transition-state theory on r²SCAN+rVV10 run on clean (100)-oriented TiN surface, reaction [C6H13S]* + MoO2Cl2 → Cl* + [C6H13S]MoO2Cl at a full inhibitor layer of hexanethiol (bound by HexSH → C6H13S* + ½ H2; 5.6 per nm²), at a gas pressure of 10 Pa, in a 1.78 nm² simulation cell (remark: not checked against measurements; from a constrained structure, not a true saddle; its electronic state is in doubt; other bonds change too; the top may be a constrained point on the way into the layer; with estimated vibrations) finished: log10 of the net rate per site in s⁻¹, ignoring competing reactions (250 °C) = -16.8, log10 of the net rate per site in s⁻¹, ignoring competing reactions (400 °C) = -13.2, log10 of the net rate per site in s⁻¹, ignoring competing reactions (550 °C) = -10.8
transition-state theory on r²SCAN+rVV10 run on bare Cu(111), reaction [C2H3O2]* + Ru(EtCp)2 → EtCp* + [C2H3O2]Ru(EtCp)* (Ru(EtCp)2 = bis(ethylcyclopentadienyl)ruthenium) at a full inhibitor layer of acetic acid (bound by AcOH → C2H3O2* + ½ H2; 6.7 per nm²), 1.48 nm² cell, gas at 10 Pa (remark: not checked against measurements; a surface atom is drawn up, over an unknown barrier; from a constrained structure, not a true saddle; the final products' energy is unknown; with estimated vibrations) finished: log10 of the net rate per site in s⁻¹, ignoring competing reactions (150 °C) = -48.9, log10 of the net rate per site in s⁻¹, ignoring competing reactions (250 °C) = -39.7, log10 of the net rate per site in s⁻¹, ignoring competing reactions (350 °C) = -33.4
transition-state theory on HSE06-D3(BJ)//r²SCAN+rVV10 run on amorphous Si3N4 with surface densities of 4.3 NH2 and 4.3 NH per nm², reaction [C5H7O2]* + Ru(EtCp)(dmpd) → dmpd* + [C5H7O2]Ru(EtCp) (Ru(EtCp)(dmpd) = (2,4-dimethylpentadienyl)(ethylcyclopentadienyl)ruthenium) at a full inhibitor layer of acetylacetone (enol) (bound by Hacac + NH2* → C5H7O2* + NH3; 3.4 per nm²), at a gas pressure of 10 Pa, in a 1.16 nm² simulation cell (remark: not checked against measurements; a structure isn't fully relaxed; from a constrained structure, not a true saddle; its edge-sharing tetrahedra may be unusually reactive; one patch of a glass that a learned potential made; the final products' energy is unknown; the slab has a lower form; with estimated vibrations) finished: log10 of the net rate per site in s⁻¹, ignoring competing reactions (150 °C) = -94.4, log10 of the net rate per site in s⁻¹, ignoring competing reactions (250 °C) = -76.5, log10 of the net rate per site in s⁻¹, ignoring competing reactions (350 °C) = -64.3
transition-state theory on rev-vdW-DF2//r²SCAN+rVV10 run on Ru (0001), bare, reaction [C2F3O2]* + Ru(EtCp)2 → EtCp* + [C2F3O2]Ru(EtCp)* (Ru(EtCp)2 = bis(ethylcyclopentadienyl)ruthenium) at a full inhibitor layer of CF3COOH (bound by CF3COOH → C2O2F3* + ½ H2; 6.3 per nm²), less one molecule per cell,, at a gas pressure of 10 Pa, in a 1.57 nm² simulation cell (remark: not checked against measurements; from a constrained structure, not a true saddle; the final products' energy is unknown; with estimated vibrations) finished: log10 of the net rate per site in s⁻¹, ignoring competing reactions (150 °C) = -61.1, log10 of the net rate per site in s⁻¹, ignoring competing reactions (250 °C) = -49.7, log10 of the net rate per site in s⁻¹, ignoring competing reactions (350 °C) = -42.0